Mo(s) formation from Mo(C₆H₆)₂(g) and 6 N₂H₄(g) with 12 HCN(g) and 12 H₂(g) as by-products / optB88-vdW//rev-vdW-DF2 (remark: this method missed its lab check, putting depositions too far uphill) / electronic energy of reaction 11.71 eV / reaction free energy at 200 °C with each gas at 1 bar -3.43 eV / reaction free energy at 300 °C with each gas at 1 bar -5.88 eV / reaction free energy at 400 °C with each gas at 1 bar -8.36 eV